First-principles data

crystal, symmetry, case, functional, remark, E_vac − E_VBM [eV], measured
2H-SiC, P63mc, "(10-10) surface, 8.0 Å film, hydrogen-capped", DFT-PBE, -, 4.98, -
chalcopyrite CdGeAs2(110) surface, -, 4.2 Å thick film, DFT-PBEsol, -, 5.36, -
ordered GaSe0.5S0.5, -, atomically thin sheet, DFT-r2SCAN, doubtful, 6.40, -
AlGa2InSb4(11-20) surface, R3m, 11.0 Å thick film, PBE+D3(BJ), -, 4.59, -
GaSBr, Pmmn, "atomically thin sheet, 1L nanosheet", PBE+D3(BJ), -, 6.35, -
stishovite (SiO2), -, "(001) facet, 9.4 Å thick film", DFT-HSE06, -, 7.86, SiO2 (amorphous): ionisation energy 9.4 eV
Bi2Te2Se, R-3m, "atomically thin sheet, 1L nanosheet", SCAN, -, 5.50, -
TiWO5, Pmn21, "(100) surface, 5.7 Å film", DFT-r2SCAN, -, 7.42, -
GaTiCl6, -, "neutral titanium monovacancy in a sheet, calculated in a cell of 32 atoms", DFT-r2SCAN, -, 8.01, -
ordered Cd0.5Hg0.5Te(11-20) surface, R3m, 6.9 Å thick film, WC, -, 5.02, -
SnGeSb2Te5(010) surface, Cm, 6.2 Å thick film, DFT-HSE06, -, 4.83, -
BiSbSe3, R3m, "atomically thin sheet, 1L nanosheet", PBE+D3(BJ), doubtful, 5.61, -